{"compound": "Cl1 N1 V1", "space_group": "Cmmm", "system": "at 2 gigapascals", "method": "r2SCAN+D3(BJ)-ATM", "density of states within about 0.2 eV of the Fermi level [states/eV per atom]": 0.193, "spin polarisation near the Fermi level [%]": 43.90, "largest spin moment on one atom [μB]": 0.980}
{"compound": "ZrSeTe", "system": "sheet, +2% biaxial strain in its plane", "method": "LDA", "density of states within about 0.2 eV of the Fermi level [states/eV per atom]": 0.185, "energy relative to the unstrained cell [meV/atom]": 5.925, "mean in-plane stress, positive in tension [N/m]": 1.283}